First-principles data

low quartz (SiO2), As_Si–Ge_Si, charge +1 by r²SCAN → net atomic charge from Bader analysis for one O atom 5.0 Å from the center of the defect -1.63 e